Computed values

Calculations on CuZnS2 (Pmc2_1) with PBE yield a near-Fermi-level density of states (DOS, window half-width ≈ 0.2 eV) of 0.670 states/eV per atom.
With rev-vdW-DF2, we obtain for the (110) surface plane of B1 lanthanum monoselenide (12.8 Å film) a near-Fermi-level density of states (DOS, window half-width ≈ 0.2 eV) of 0.684 states/eV per atom.
With r2SCAN, we obtain for the (100) surface plane of NbPSe (Immm) (8.6 Å film) a near-Fermi-level density of states (DOS, window half-width ≈ 0.2 eV) of 0.462 states/eV per atom.
Calculations on a 2D form of V2CO2 (I-4m2) (3 layers) with LDA yield a near-Fermi-level density of states (DOS, window half-width ≈ 0.2 eV) of 0.825 states/eV per atom, a spin polarization near the Fermi level of 33.57 % and a max. atomic spin moment m_s of 0.234 μB.
With LDA, we obtain for NbOSe (P6_3mc) a near-Fermi-level density of states (DOS, window half-width ≈ 0.2 eV) of 1.194 states/eV per atom.
Calculations on a (10-10) film of TaN (about 8 Å thick) with r2SCAN yield a near-Fermi-level density of states (DOS, window half-width ≈ 0.2 eV) of 0.347 states/eV per atom.
Calculations on 2H-niobium disulphide with rSCAN yield a near-Fermi-level density of states (DOS, window half-width ≈ 0.2 eV) of 0.845 states/eV per atom.
With r2SCAN, we obtain for HfZrCN (R3m) a near-Fermi-level density of states (DOS, window half-width ≈ 0.2 eV) of 0.232 states/eV per atom and a ⟨v_F⟩ of 8.777 10⁵ m/s.
Calculations on the (010) surface of LiZrNbCu (Pmm2) (6.5 Å film) with r2SCAN yield a near-Fermi-level density of states (DOS, window half-width ≈ 0.2 eV) of 0.925 states/eV per atom.
Calculations on face-centered tetragonal indium metal with LDA yield a near-Fermi-level density of states (DOS, window half-width ≈ 0.2 eV) of 0.435 states/eV per atom and a ⟨v_F⟩ of 15.11 10⁵ m/s.
Calculations on the (001) surface plane of α-zirconium monosilicide (7.9 Å film) with PBEsol yield a near-Fermi-level density of states (DOS, window half-width ≈ 0.2 eV) of 0.862 states/eV per atom.
Calculations on the (010) surface of V2SbTeS (P21/m) (9.9 Å film) with PBEsol yield a near-Fermi-level density of states (DOS, window half-width ≈ 0.2 eV) of 0.696 states/eV per atom.
With PBEsol, we obtain for the (010) surface plane of Cu2Al3 (C2/m) (13.1 Å film) a near-Fermi-level density of states (DOS, window half-width ≈ 0.2 eV) of 0.343 states/eV per atom.
Calculations on the (100) surface plane of rutile vanadium(IV) oxide (11.3 Å film) with PBEsol yield a near-Fermi-level density of states (DOS, window half-width ≈ 0.2 eV) of 0.466 states/eV per atom, a spin polarization near the Fermi level of 84.80 % and a max. atomic spin moment m_s of 1.243 μB.
With LDA, we obtain for a (0001) film of RuIr (about 9 Å thick ({0001} on the underlying hexagonal axes), with Rh for the outermost Ir) a near-Fermi-level density of states (DOS, window half-width ≈ 0.2 eV) of 1.208 states/eV per atom.
With r2SCAN, we obtain for the (001) surface plane of YbSi (Cmcm) (11.5 Å film) a near-Fermi-level density of states (DOS, window half-width ≈ 0.2 eV) of 0.192 states/eV per atom.